crystal; symmetry; case; method; remark; result
Ca2Ni; No. 63; -; SevenNet-l3i5 (machine-learned potential); -; "Hill-averaged shear modulus G_H 12.93 GPa; Young's modulus (Voigt–Reuss–Hill average) 33.99 GPa; Hill-averaged Poisson ratio 0.315; longitudinal sound speed in the polycrystalline material 4.186 km s⁻¹; polycrystalline transverse sound velocity 2.176 km s⁻¹; Debye temperature derived from elastic moduli 238.3 K"
NaVF4; No. 14; point defect O_F (site 3 of 4), 1 in 32; GGA-PBEsol; -; "total spin moment per cell 15 Bohr magnetons; maximum site-projected spin moment 1.579 Bohr magnetons"
TiPdNiAl (1 1 0) surface; No. 216; 10.6 Å film; vdW-DF-cx; doubtful: it includes the strain energy of another functional's geometry; surface energy σ 2.07 J m⁻²
MgHg2Te3 (1 0 0) surface; No. 36; 20.6 Å film; TM; -; E_vac − E_VBM 5.28 eV
TiVWFeCo8; No. 8; -; GGA-PBEsol; -; "mass per unit volume 10.33 g/cm3; mean distance to the closest neighbouring atom 2.426 Å; length of lattice vector a 8.658 Å; length of lattice vector b 4.973 Å; cell parameter along the c axis 6.699 Å; conventional unit cell angle β 115.5 deg"
Ga6P2AsSb3; No. 1; point defect Ga_i⁰, 24-atom cell, from the pure elements; r²SCAN; doubtful; energy of formation 2.07 eV
BaTiN2; No. 129; point defect V_Ti⁰, 32-atom cell; r²SCAN; -; calculated occupied-unoccupied gap 0.000 eV
Zr2Br3Cl3; No. 189; point defect Se_Br, 1 in 9; r²SCAN+D3(BJ); -; "calculated largest eigenvalue gap in the neighborhood of the Fermi level 0.442 eV; calculated occupied-unoccupied gap 0.000 eV"
SrAg2GaS4; -; (100)-cut slab, about 10 Å thick (on the ordered crystal's own axes), with Te for the outermost S; r²SCAN; -; work function 5.92 eV
GaAl2N2As; No. 1; point defect Cu_i⁰, 24-atom cell; v2-sregTM; -; density of states N(E) averaged over approximately E_F ± 0.4 eV 0.116 states/eV per atom
Ba2In3Bi2; No. 12; -; HSE12s; -; density of states N(E) averaged over approximately E_F ± 0.2 eV 0.397 states/eV per atom
GaAlAsSb; No. 156; point defect Al_As⁰, 36-atom cell; DFT-LDA; doubtful: the moment doesn't fit the electron count, so bands are partly filled on this k-mesh; "total spin moment per cell 0.857 Bohr magnetons; maximum site-projected spin moment 0.190 Bohr magnetons"